DFT results

When a Zn atom (bonded to 4 O; 3.82 Å from the defect) at an O vacancy (charge 0; the missing O was bonded to 4 Zn; nearest metals Zn at 1.7 Å, Zn at 1.8 Å, Zn at 2.0 Å, Zn at 3.1 Å and Zn at 3.3 Å) in amorphous Ga-Zn-O with Ga:Zn = 1:2 is calculated with r²SCAN (remark: such values missed their lab check; a learned potential made the glass; the sign means little, as η is near 1), the quadrupole coupling C_Q of ⁶⁷Zn is 15.6 MHz and the field-gradient asymmetry η is 0.90. When a vanadium dopant on a hafnium site in HfSiO$_4$ (space group I4$_1$/amd, tetragonal) (charge +1, atom: Si with 4 O at 1.62 to 1.66 Å, 3.5 Å from the defect) is calculated with r²SCAN, the Bader charge of Si (ground state) is 3.18 e and the change in the Bader charge of Si (from the perfect crystal) is -0.01 e. When substitutional Zn–V_Ru pair diffusion along the Σ3 (112)[1$\bar{1}$0] symmetric tilt grain boundary in CsCl-type RuAl is calculated with GGA-PBEsol (remark: not checked against measurements), the segregation energy from the same defect in bulk RuAl (negative if bound) is -0.66 eV. When cleavage along the (0001) plane of SnS$_2$ (space group P$\bar{3}$m1, trigonal) (1T structure) is calculated with r²SCAN+rVV10 (remark: this method missed its lab check; leaves out plastic flow and lattice trapping), the Griffith mode-I fracture toughness is 0.089 MPa m^0.5.